Within PBE, Mg3 N1 Zn1 [R$\bar{3}$m, #166] is found to have a density of states within about 0.4 eV of the Fermi energy of 0.315 states/eV per atom.

Within r²SCAN, a Sn-on-In substitution (next to 4 As) in As2 Ga1 In2 Sb1 [P3m1, #156] (25% Sn) is found to have a density of states within about 0.4 eV of the Fermi energy of 0.179 states/eV per atom.

Al substituting for Sn in SnSi3 [R-3m] (1 in 8) was studied in PBEsol, where its density of states within about 0.4 eV of the Fermi energy equals 0.098 states/eV per atom.

Within LDA, MoSi3C4 [P3m1] (remark: doubtful: the average over energy may be far from the value at the Fermi level itself, and can even change the other way) is found to have a density of states within about 0.4 eV of the Fermi energy of 0.305 states/eV per atom.

Within RPBE, MnIrGe2 [P6/mmm] is found to have a density of states within about 0.4 eV of the Fermi energy of 0.488 states/eV per atom, a spin polarization ratio near the Fermi energy of -16.08 % and a maximum site-projected spin moment of 1.948 Bohr magnetons.

Within PBEsol, C1 Ge1 Si2 [P6$_3$mc, #186] is found to have a density of states within about 0.4 eV of the Fermi energy of 0.199 states/eV per atom.

A neutral W-on-Nb antisite in Cr1 Nb1 P2 W2 [P4mm, #99] (24-atom cell) was studied in r²SCAN, where its density of states within about 0.4 eV of the Fermi energy equals 0.495 states/eV per atom.

Within PBEsol, a Nb-on-Mo substitution (site 1 of 2) in C2 Mo1 Si1 [P3m1, #156] (1 in 8) is found to have a density of states within about 0.4 eV of the Fermi energy of 0.375 states/eV per atom.

Within rev-vdW-DF2, Mo2 Nb1 Re1 S8 [Pmm2, #25] is found to have a density of states within about 0.4 eV of the Fermi energy of 0.408 states/eV per atom.

A B-on-C substitution (site 1 of 3) in C1 N1 Nb2 [Pm, #6] (1 in 6) was studied in LAK, where its density of states within about 0.4 eV of the Fermi energy equals 0.404 states/eV per atom.

Within PBE, W substituting for Mo in NbMoCN [R3m] (1 in 7) is found to have a density of states within about 0.4 eV of the Fermi energy of 0.378 states/eV per atom.

Within PBEsol, Se substituting for As in Ga3NPAs [P3m1] (1 in 4) is found to have a density of states within about 0.4 eV of the Fermi energy of 0.088 states/eV per atom.

A neutral Si vacancy (site 3 of 4) in C1 Ge1 Si4 [P3m1, #156] (24-atom cell) was studied in GFN1-xTB (tight binding), where its density of states within about 0.4 eV of the Fermi energy equals 0.371 states/eV per atom.

Within PBEsol, CsCl-type CoAl (remark: doubtful) is found to have a density of states within about 0.4 eV of the Fermi energy of 0.431 states/eV per atom.

Cr1 Mo5 Si2 [P$\bar{4}$m2, #115] was studied in PBEsol, where its density of states within about 0.4 eV of the Fermi energy equals 0.563 states/eV per atom.

Within PBEsol, a N-on-O substitution (next to 2 Fe and 1 Nb) in Fe1 Nb1 O4 [Cmmm, #65] (under +2% of biaxial strain in the (001) plane ({001} on the underlying tetragonal axes), 1 in 16) (remark: not the ground state; doubtful) is found to have a density of states within about 0.4 eV of the Fermi energy of 0.288 states/eV per atom and a spin polarization ratio near the Fermi energy of -55.27 %.